Computed values

## near-interface N vacancy in Si4O5N2/Si(001), Δz = 0.6 Å into Si from interface 1, site with coordination 3 (all Si)
HSE06 results
remark: one site in one model; the carrier is trapped on other atoms nearby
net spin moment (charge state 0): 1 μB
shortest distance across the vacancy, Si-Si (charge state 0): 2.35 Å
largest Hirshfeld spin of one atom, on Si (charge state 0): 0.36 μB

## Sn at the [-111] Σ13 (431) symmetric tilt grain boundary in bcc Mo, one segregated atom for every 1.01 nm² of boundary
PBEsol results
remark: only its sign in r2SCAN was checked against measurements
Rice-Wang change in the work of separation per solute atom (negative if embrittling) (solute at its most stable site on either fracture surface): -1.92 eV

## low-density a-InGaZnO4 (ρ = 4.75 g/cm³), Ga atom (bonded to 4 O; 2.82 Å from the defect) at an O vacancy (charge +2; the missing O was bonded to 2 In and 1 Ga; nearest metals Ga at 2.0 Å, In at 2.4 Å, Zn at 2.8 Å, Ga at 2.8 Å and In at 2.8 Å)
LAK on r2SCAN geometries results
remark: such values missed their lab check; a learned potential made the glass; includes a lasting rearrangement of the glass
quadrupole coupling C_Q of ⁷¹Ga: 8.2 MHz

## decomposition of chemisorbed or physisorbed AlH(CH3)F to surface-bound AlH(CH3) and F on Al/Rh-terminated RhAl(110)
harmonic transition-state theory on RPBE//rev-vdW-DF2 results
remark: the saddle has no imaginary mode on a rigid slab
log10 of the forward rate constant in s⁻¹ (200 °C): 2.3
log10 of the forward rate constant in s⁻¹ (300 °C): 4.2
log10 of the forward rate constant in s⁻¹ (400 °C): 5.5
log10 of the reaction probability per collision from the gas (300 °C): 0.0

## GaN (wurtzite), Be content 12.5% and Ti content 12.5% of cation sites, zero external stress, random alloy modelled by one Ga36Be6Ti6N48 SQS, no domain walls
PBEsol results
remark: not checked against measurements
elastic constant C11: 320 GPa
elastic constant C12: 130 GPa
elastic constant C13: 107 GPa
elastic constant C33: 315 GPa
elastic constant C44: 85 GPa

## isolated Na⁰–I⁰ atom pair, lowest-energy electronic solution found, classical scattering integral over the repulsive part of the pair potential, energy as ECM
scalar-relativistic CCSD(T) results
remark: not checked against measurements
momentum-transfer cross section (at 100 eV): 3.72 Å²
momentum-transfer cross section (at 300 eV): 2.23 Å²
momentum-transfer cross section (at 1000 eV): 1.11 Å²

## unsupported 8-cation-layer (011) slab cleaved from ferroelectric o-HfO2 (Pca21), c as the polar axis, 2 O removed from each side per 37 Å² cell, 2 F added for every O removed
r2SCAN+rVV10 results
remark: not checked against measurements; includes the effect of the field from its faces' net charge
excess stress per face along the cell's 5.22 Å edge (positive if tensile): -1.61 N/m
excess stress per face perpendicular to the cell's 5.22 Å edge (positive if tensile): -1.79 N/m
magnitude of the shear excess stress per face along the cell's 5.22 Å edge: 0.09 N/m

## NH2- and NH-covered beta-phase Si3N4(0001) (6.0 and 6.0 per nm², respectively), surface N atom (bonded to 3 H and Si; donating an H bond to N, donating an H bond to Se; level with the adsorbate-free surface's top heavy atom) beside reacted H2Se (split into HSe (with no bond to the surface) and H (on N)), θ = 0.67 nm⁻²
PBEsol ΔSCF on r2SCAN+rVV10 geometries results
remark: its lab check passed, but had no case like this; other products may be lower
core-level N 1s binding energy (from the vacuum level of the adsorbate-free surface, calibrated to one measured line): 403.64 eV
core-level N 1s binding-energy shift (relative to the substrate's own line): 3.09 eV

## gas-phase ion-pair formation e⁻ + ZnH(OtBu) → Zn(OtBu)⁺ + H⁻ + e⁻
B2GP-PLYP-D3(BJ)//ωB97X-D3(BJ) results
remark: not checked against measurements
thermochemical threshold energy at 0 K: 10.84 eV

## theta-Al2O3 [C2/m], F on O's site next to a vacancy of O, in its lowest form at each charge
r2SCAN results
remark: its two charges lie on unlike sites or axes; not checked against measurements
transition level above valence band (0/-1): 5.16 eV
pressure coefficient of the transition level's height above the valence band (0/-1): 12 meV/GPa
pressure coefficient of the transition level's depth below the conduction band (0/-1): 33 meV/GPa

## W (110), bare, reaction Ru(PhEt)(Et-chd) → Ru(PhEt)* + Et-chd* (Ru(PhEt)(Et-chd) = (1-ethyl-1,4-cyclohexadiene)(ethylbenzene)ruthenium), 1.13 nm² supercell
r2SCAN+rVV10 results
remark: not checked against measurements
reaction energy (from the separated reactants to the adsorbed products): -6.32 eV

## amorphous Ga-Zn oxide (Ga:Zn = 5:1), O atom (bonded to 3 Ga; 2.87 Å from the defect) at an O vacancy (charge +2; the missing O was bonded to 3 Ga and 1 Zn; nearest metals Ga at 1.9 Å, Zn at 2.4 Å, Ga at 2.4 Å, Ga at 2.5 Å and Ga at 3.2 Å)
r2SCAN results
remark: not checked against measurements; a learned potential made the glass; without the cell's charged background, about 0.2 eV higher per unit of positive charge; with the core hole its sign may differ
initial-state O 1s binding-energy shift (relative to its element's mean in the defect-free film): 0.50 eV
initial-state O 1s binding-energy shift (relative to the same atom without the defect): 0.29 eV

## electron-impact dissociative attachment of AsOF2 gas forming AsOF and F⁻
B2GP-PLYP-D3(BJ)//ωB97X-D3(BJ) results
remark: not checked against measurements
thermochemical threshold energy at 0 K: -1.16 eV

## initially unpassivated copper (100) surface with chlorine adsorbed to an areal density of 15.8 atoms/nm², reaction HCl(g) → Cl(surface) + 1/2 H2(g), 1.01 nm² surface cell
RPBE//r2SCAN+rVV10 results
remark: r2SCAN+rVV10 missed its lab check; a rebuilt layer, which a real surface needn't reach
mean reaction energy (from zero up to this coverage): -0.17 eV

## amorphous SiO2 with 4.1×10¹⁴ OH/cm², reaction O-[C4H12NSi]* + Hf(OiPr)4 → O-Hf(OiPr)3* + [C4H12NSi]OiPr (Hf(OiPr)4 = tetraisopropoxohafnium) at a full inhibitor layer of bis(dimethylamino)dimethylsilane (bound by SiMe2(NMe2)2 + H* → SiC4H12N* + C2H7N; 2.1 per nm²), 1.45 nm² supercell
HSE06-D3(BJ)//r2SCAN+rVV10 results
remark: not checked against measurements; an unconfirmed saddle; one patch of a glass that a learned potential made; the slab has a lower form
transition-state energy (relative to the separated reactants): 0.84 eV
activation barrier (from the adsorbed state): 1.85 eV

## a-AlF3, reaction Al(CH3)3* → Al vacancy + Al(CH3)3(g) at a top Al atom (originally bonded to 5 F), 1.39 nm² surface cell
HSE06-D3(BJ)//r2SCAN+rVV10 results
remark: not checked against measurements; a state may be metastable; one site of one small amorphous model
desorption energy of the etch product: 2.03 eV